1. Ni6AlSi (P4/mmm): DFT (r2SCAN) absorption of a small sphere in water (400 to 700 nm) 20 μm²/μm³, absorption of a small sphere in water (700 to 1350 nm) 4.1 μm²/μm³
2. HfAgB (Cmcm): DFT (r2SCAN) unscreened plasma energy of free electrons 4.25 eV, least unscreened plasma energy over polarisations 2.23 eV, lowest plasmon 16.29 eV, sunlight absorbed by an opaque piece 48 %, daylight through a 10 nm film 29 %, width of hyperbolic range 0.20 eV